C on O's site with added H near the interface of amorphous Al2O3 on amorphous In3GaZn2O8, 2.3 Å into the amorphous In3GaZn2O8 from interface 1
functional: r2SCAN
remark: one site in one model; a metastable level in HSE06; the glass itself may hold the carrier; includes a wider rearrangement of the stack; its depth differs with its charge; the same calculation in HSE06 missed its lab check
Fermi level above the amorphous In3GaZn2O8 VBM at which charge states +4 and +3 have equal formation energy: 0.41 eV
Fermi level above the amorphous In3GaZn2O8 VBM at which charge states +2 and +1 have equal formation energy: 0.78 eV

In_Hf point defect close to the interface of amorphous HfO2 on amorphous In3GaZn2O8, 2.1 Å into the amorphous HfO2 from interface 2, at a site bonded to 7 O
functional: r2SCAN
remark: one site in one model; a metastable level in HSE06; the glass itself may hold the carrier; the same calculation in HSE06 missed its lab check
Fermi level above the amorphous In3GaZn2O8 VBM at which charge states 0 and -1 have equal formation energy: 0.08 eV